At the GGA-PBEsol level, barium hexafluorogermanate [Fm-3m] (on the lattice of BaSnF6) shows a static dielectric constant of 7.2.

At the HSE06 hybrid DFT level, KNa2As [R3m] shows a calculated band gap of 0.44 eV.

According to DFT-LDA, AlYPd2 [P4/mmm] has a formation energy of -0.85 eV/atom.

According to SevenNet-0 (machine-learned potential), CrZrAs2 [P-3m1] has a bulk modulus of 117 GPa.

At the PET-MAD-S 1.6 (machine-learned potential) level, RbSr2O6At [R-3] shows an elastic constant C44 of 15.98 GPa, a Poisson's ratio (Hill average) of 0.325, a longitudinal speed of sound in a polycrystal of 3.681 km/s, a transverse speed of sound in a polycrystal of 1.873 km/s and an elastic Debye temperature of 239.2 K.

According to r2SCAN meta-GGA, MgCdHgSe3 [P-4m2] has an electron effective mass of 0.11 m_e.

At the TASK level, SiSSe [C2/m] (at 2 GPa) shows a calculated band gap of 3.19 eV.

At the r2SCAN meta-GGA level, CaIr2B2 [Fddd] (on the lattice of SrIr2B2) shows a resistivity at 300 K of 34.4 μΩ cm.

At the r2SCAN+rVV10 level, Cd2MnICl5 [Cm] shows a formation energy of -1.42 eV/atom.

At the r2SCAN meta-GGA level, ordered Ga0.75Al0.25P0.5As0.5 [Amm2] shows a lattice constant a of 3.936 Å, a lattice constant b of 7.866 Å, a lattice constant c of 11.12 Å, a density of 4.320 g/cm³ and a mean distance to the nearest neighbour of 2.395 Å.

At the GGA-PBEsol level, Rb2AcYTe3S [Pm] shows a longitudinal speed of sound in a polycrystal of 3.059 km/s, a transverse speed of sound in a polycrystal of 1.764 km/s and an elastic Debye temperature of 175.2 K.

According to GGA-PBEsol, Ta3Ru [Fm-3m] has an elastic constant C44 of 82.87 GPa, a Poisson's ratio (Hill average) of 0.330, a longitudinal speed of sound in a polycrystal of 4.755 km/s, a transverse speed of sound in a polycrystal of 2.393 km/s and an elastic Debye temperature of 314.8 K.